First-principles data

formula  space group  system  theory  remark  result
Mg2CdAsP  Pmm2  1 + 1 superlattice  r²SCAN  doubtful: it includes the strain energy of another functional's geometry  enthalpy of formation -0.47 eV atom⁻¹
Zr2Ta2C2PN  P4/mmm  2 + 2 superlattice  optB88-vdW  -  density of states within about 0.4 eV of the Fermi energy 0.343 states/eV per atom
WSeTe  -  nanosheet, two layers, turned 180°, Te over Se  PET-MAD-S 1.6+D3(BJ) (machine-learned potential)  -  adhesion energy between the two layers 0.299 J/m^2
HfZrCN  P3m1  1 + 1 superlattice  PET-MAD-S 1.6 (machine-learned potential)  -  Debye characteristic temperature from elastic data 537.7 K